According to RPBE, oxygen vacancy (V_O) close to the interface between amorphous HfO2 and amorphous InGaZnO4 (2.0 Å into the amorphous InGaZnO4 from interface 2, total charge 0, reaction: the O vacancy + H2 → 2 H on its cations) (remark: one path at one site in one model; not checked against measurements) has a barrier for the forward reaction of 0.89 eV, a reverse reaction barrier of 0.94 eV and an energy of reaction (final minus initial state) of -0.05 eV. At the HSE level, an O vacancy in the near-interface region of SiO2 on polar-face 4H-SiC (5.2 Å into the amorphous SiO2 from interface 1, the Si face, (0001), of 4H-SiC against SiO2, total charge 0, reaction: Si-Si + H2O → Si-OH + H-Si) (remark: one path at one site in one model; not checked against measurements) shows a barrier for the forward reaction of 1.23 eV, a reverse reaction barrier of 3.18 eV and an energy of reaction (final minus initial state) of -1.95 eV. According to HISS, nitrogen vacancy near the interface of (0001)-oriented GaN with Al2O3 (6.2 Å into the GaN from interface 2, the N face, (000-1), of GaN against Al2O3, total charge +2, reaction: H in the N vacancy → the vacancy + H on a nearby anion) (remark: one path at one site in one model; not checked against measurements) has a barrier for the forward reaction of 2.57 eV. According to HSE, Si dangling bond with mixed Ge/O/Si backbonding near the interface of a HfO2/SiO2 stack on Si0.5Ge0.5(001) pseudomorphic to Si (0.7 Å into the Si0.5Ge0.5 from interface 1, the upper (001) face of Si0.5Ge0.5 against SiO2, total charge 0, reaction: Si• + HF → Si-F + H) (remark: one path at one site in one model; the released atom ends up bonded, not free; an end point may not be fully relaxed; not checked against measurements) has a barrier for the forward reaction of 1.03 eV, a reverse reaction barrier of 1.66 eV and an energy of reaction (final minus initial state) of -0.63 eV.